Computed values

crystal, symmetry, theory, remark, result
V3Ru3Pt2 intermetallic, Pmmm, r²SCAN, -, log moment slope with log volume 7.73; hydrostatic bulk modulus 254 GPa
YScO2S, P4mm, r²SCAN, -, nearest neighbours (Sc–O) 2.05 Å; nearest neighbours (Y–O) 2.29 Å; nearest neighbours (Sc–S) 2.50 Å
ZrCuGa5 intermetallic, P4/mmm, r²SCAN, -, nearest neighbours (Cu–Ga) 2.49 Å; nearest neighbours (Ga–Ga) 2.64 Å; nearest neighbours (Zr–Ga) 2.88 Å
C4H14CoN2O6P2, C2/c, r2SCAN+rVV10, -, bulk over shear modulus 3.59; longitudinal sound speed 4.05 km/s; transverse sound speed 1.83 km/s; mean sound speed 2.06 km/s; Debye temperature 293 K; minimum lattice thermal conductivity 0.98 W/(m K)
Ba3PdSn3, C2/m, r²SCAN, -, states at the Fermi level per eV per atom of its element (Ba 5d) 0.25; states at the Fermi level per eV per atom of its element (Pd 4d) 0.14; states at the Fermi level per eV per atom of its element (Sn 5s) 0.004; states at the Fermi level per eV per atom of its element (Sn 5p) 0.27
Y4AsPSe2, P2/m, r²SCAN, -, elastic constant (C46) 21.5 GPa
gallium aluminum sulfide GaAlS3, Cc, r²SCAN, -, bulk modulus 37 GPa
Cr2Fe5 intermetallic, I4/mmm, r²SCAN, -, magnetic moment 0.00 μB per atom
sodium manganese protactinium telluride Na3Mn2PaTe6, C2/m, r2SCAN+rVV10, -, energy above hull 8 meV/atom; cohesive energy 3.61 eV/atom; density 5.63 g/cm³; formation energy with spin-orbit coupling -0.931 eV/atom
holmium rhenium silicide Ho2Re3Si5, P4/mnc, r²SCAN, -, resistivity times mean free path along worst axis 75.5 ×10⁻¹⁶ Ω m²
lanthanum nickel ruthenium arsenide LaNiRuAs2, P4/nmm, r²SCAN, "metallic, and in good metals electrons carry most of the heat", bulk over shear modulus 2.04; longitudinal sound speed 5.18 km/s; transverse sound speed 2.82 km/s; mean sound speed 3.15 km/s; Debye temperature 360 K; minimum lattice thermal conductivity 0.89 W/(m K)
TiCu2Zn, P4/mmm, r²SCAN, -, colour CIELAB (L*) 72; colour CIELAB (a*) 3; colour CIELAB (b*) -4; colour CIELAB (C*) 5
barium copper nitride Ba6CuN2, C2/m, r2SCAN+rVV10, -, mean Bader charge (Ba) 0.85 e; mean Bader charge (Cu) -1.40 e; mean Bader charge (N) -1.86 e
rubidium sodium lithium fluoride RbNa2LiF4, Cmcm, r²SCAN, -, field gradient Vzz (Rb) 3.78 ×10²¹ V/m²; field gradient's asymmetry (Rb) 0.64; quadrupole coupling size (Rb) 12.2 MHz; highest NQR line (Rb) 6.50 MHz; field gradient Vzz (Na) 0.32 ×10²¹ V/m²; field gradient's asymmetry (Na) 0.13
Sm2Ti2O5S2, I4/mmm, r²SCAN, -, bulk over shear modulus 2.13; longitudinal sound speed 6.54 km/s; transverse sound speed 3.51 km/s; mean sound speed 3.92 km/s; Debye temperature 470 K; minimum lattice thermal conductivity 1.2 W/(m K)
CuCoGaO4, Imma, r2SCAN+U, -, electron density of states mass 3.0 m_e; effective density of conduction states at 300 K 1.3e+20 per cm³; distance to the next conduction band of its spin 0.00 eV; hole mass 1.8 m_e; hole density of states mass 3.1 m_e; effective density of valence states at 300 K 1.4e+20 per cm³
C10H12N2O10Zn2, P2_1/c, r2SCAN+rVV10, -, density 2.17 g/cm³
Sr2MgZn3Sn4, P-4m2, r²SCAN, -, interband ε2 (3 eV) 20; interband ε2 (5 eV) 5.0
hafnium titanium nickel germanide Hf2TiNi4Ge4, Immm, r²SCAN, -, elastic constant (C44) 90.5 GPa; elastic constant (C55) 82.6 GPa; elastic constant (C66) 112 GPa
YPd2Au3, Imm2, r²SCAN, -, volume 18.4 Å³ per atom
gallium tantalum oxide GaTaO4, Pna2_1, r²SCAN, -, field gradient Vzz (Ga) 4.29 ×10²¹ V/m²; field gradient's asymmetry (Ga) 0.13; quadrupole coupling size (Ga) 17.8 MHz; highest NQR line (Ga) 8.90 MHz; field gradient Vzz (Ta) 20.9 ×10²¹ V/m²; field gradient's asymmetry (Ta) 0.58
Na2Sn(CO3)(SO4), P2_1/m, r²SCAN, -, nearest neighbours (C–O) 1.24 Å; nearest neighbours (S–O) 1.46 Å; nearest neighbours (Sn–O) 2.21 Å; nearest neighbours (Na–O) 2.31 Å
strontium cobalt osmium oxide Sr2CoOsO6, P-1, HSE, -, theoretical least direct gap 1.22 eV
Sc2InAl2, P4/mbm, r²SCAN, -, interband ε2 (0.5 eV) 38; interband ε2 (0.75 eV) 38; interband ε2 (1 eV) 46; interband ε2 (1.25 eV) 41; interband ε2 (1.5 eV) 27; interband ε2 (2 eV) 20